* clean (110) surface of molybdenum, surface Mo atom (bonded to 10 Mo, and to 2 F of the adsorbate; 0.1 Å above the adsorbate-free surface's top heavy atom) beside reacted ClF3 (split into Cl (on Mo) and 3 × F (on Mo)), surface concentration Γ = 0.89 nm⁻²: r2SCAN+rVV10 (remark: other products may be lower) d_min(Mo–Mo) 2.62 Å, longest Mo-Mo bond distance 3.22 Å, shortest Mo(surface)–F(adsorbate) bond length 2.27 Å, max. Mo-F bond length (substrate-adsorbate) 2.28 Å